Computed values

formula & space group & case & theory & remark & formation energy [eV] \\
\hline
ScNi$_4$Cu & F$\bar{4}$3m & neutral Sc-on-Cu antisite, 24-atom cell, chemical potentials of the pure elements & TM & doubtful: it includes the strain energy of another functional's geometry & -1.5 \\
ordered AlAs$_{0.5}$Sb$_{0.5}$ & Pm & neutral native Al interstitial, 24-atom cell, chemical potentials of the pure elements & mBEEF & - & 3.0 \\
Y6RhIn2 & P-62m & neutral Y vacancy (14-fold site), 27-atom cell, from the pure elements & DFT (r2SCAN) & - & 1.9 \\
Fr$_2$Se$_3$ & Cc & neutral interstitial He, 30-atom cell, Se-rich growth conditions & r2SCAN+D4 & doubtful: it includes the strain energy of another functional's geometry & 0.2 \\
MnAu5Al & P4/mmm & neutral Mn-on-Al antisite, 28-atom cell, from the pure elements & DFT (r2SCAN) & - & 0.7 \\
Fe$_4$Pt$_3$Ni$_9$ & Cmmm & neutral missing Fe atom (next to 8 Ni and 4 Pt), 32-atom cell, chemical potentials of the pure elements & DFT (PBEsol) & - & 1.3 \\
In$_3$Ga$_4$P$_3$As$_4$ & R3m & neutral missing In atom (next to 4 P), 42-atom cell, chemical potentials of the pure elements & DFT (PBEsol) & doubtful: it relaxed to a cell whose proportions differ from the given one's by over 8% & 3.7 \\
Ni2TeSe3 & - & neutral Ni vacancy (next to 4 Se and 2 Te) in a sheet, 36-atom cell, from the pure elements & DFT (PBEsol) & - & 1.2 \\
CdZn$_5$S$_6$ & Cm & neutral missing S atom (site 5 of 6), 24-atom cell, chemical potentials of the pure elements & DFT (r2SCAN) & - & 3.6 \\
ordered CdS$_{0.5}$Se$_{0.5}$ & I2$_1$2$_1$2$_1$ & neutral missing Se atom (site 1 of 2), 32-atom cell, chemical potentials of the pure elements & DFT (PBEsol) & - & 2.7 \\
LaAuAs & P3m1 & neutral As-on-Au antisite, 27-atom cell, chemical potentials of the pure elements & DFT (r2SCAN) & doubtful: a reported test of magnetic order or of stability may not show what is said of it & 0.2 \\
MgVO$_2$ & C2/m & neutral interstitial Li, 32-atom cell, chemical potentials of the pure elements & hybrid DFT (HSE06) & doubtful: it includes the strain energy of another functional's geometry & 5.6 \\
Cs$_2$NiP$_2$S$_6$ & P2$_1$/c & neutral P-on-Ni antisite, 44-atom cell, chemical potentials of the pure elements & hybrid DFT (HSE06) & - & 3.1 \\
TaW$_2$Mo$_5$ & I4/mmm & neutral missing W atom, 32-atom cell, chemical potentials of the pure elements & PET-MAD-S 1.6 (machine-learned potential) & - & 3.4 \\
LaAgGa$_6$ & P4/mmm & neutral missing Ag atom, 32-atom cell, chemical potentials of the pure elements & hybrid DFT (HSE06) & doubtful: it includes the strain energy of another functional's geometry & 0.2 \\
SrPdAuGa$_2$ & Cmme & neutral missing Pd atom, 30-atom cell, chemical potentials of the pure elements & DFT (PBEsol) & - & 1.5 \\
Zr$_4$PN$_2$ & Cmcm & neutral interstitial He, 28-atom cell, chemical potentials of the pure elements & PET-OMat-S (machine-learned potential) & - & 1.6 \\
TiSn$_2$TaSe$_8$ & C2/m & neutral Sn-on-Se antisite (site 3 of 4), 24-atom cell, chemical potentials of the pure elements & rVV10 & - & 0.7 \\
HfTi2N3 & P4/nmm & neutral Hf vacancy, 48-atom cell, from the pure elements & DFT (PBEsol) & - & 2.9 \\
Ti$_8$N$_4$O & P$\bar{4}$m2 & neutral native N interstitial, 26-atom cell, chemical potentials of the pure elements & DFT (r2SCAN) & - & -3.7 \\
Sc6IrAg5 & C2/m & neutral Sc-on-Ag antisite (site 2 of 3), 36-atom cell, from the pure elements & optPBE-vdW & doubtful: it includes the strain energy of another functional's geometry & 1.3 \\
Ti6PtIn & Pm-3 & neutral In-on-Ti antisite, 32-atom cell, from the pure elements & r2SCAN+D3(BJ)-ATM & doubtful: it includes the strain energy of another functional's geometry & 0.4 \\
Ti$_2$MoBi & P4/mmm & neutral Ti-on-Mo antisite, 32-atom cell, chemical potentials of the pure elements & TM & doubtful: it includes the strain energy of another functional's geometry & -0.2 \\
Ga4NPAs2 & P-4m2 & neutral N-on-P antisite, 32-atom cell, from the pure elements & r2SCAN+D4 & - & 0.9 \\
TiNb2 & I4/mmm & neutral Nb-on-Ti antisite, 27-atom cell, Nb-rich & DFT (PBEsol) & - & 0.0 \\
HfSnS$_2$ & R$\bar{3}$m & neutral missing Sn atom, 36-atom cell, chemical potentials of the pure elements & AM05 & doubtful: it includes the strain energy of another functional's geometry & 0.1 \\
In$_4$GaAs$_3$Sb$_2$ & Cm & neutral missing Sb atom (next to 1 Ga and 3 In), 30-atom cell, chemical potentials of the pure elements & DFT (LDA) & doubtful: it includes the strain energy of another functional's geometry & 2.1 \\
Pd3NiGe4 & Pm & neutral Pd vacancy (site 3 of 3), 32-atom cell, from the pure elements & DFT (PBEsol) & - & 1.9 \\
ordered Ga$_{0.5}$Al$_{0.5}$P & Pmm2 & neutral P-on-Al antisite (site 1 of 2), 48-atom cell, chemical potentials of the pure elements & hybrid DFT (HSE06) & - & 3.6 \\
BaPt4Al6 & P-6m2 & neutral Al interstitial, 33-atom cell, from the pure elements & r2SCAN+SOC & doubtful: it includes the strain energy of another functional's geometry & 2.2 \\
ordered Sn$_{0.3}$Ge$_{0.1}$Si$_{0.6}$ & Cm & neutral missing Si atom (site 4 of 6), 30-atom cell, chemical potentials of the pure elements & DFT (r2SCAN) & doubtful & 1.7 \\
Ca2MgAu3Al4 & P-4m2 & neutral Mg-on-Al antisite (site 2 of 3), 30-atom cell, from the pure elements & PET-OMat-S (machine-learned potential) & - & 0.2 \\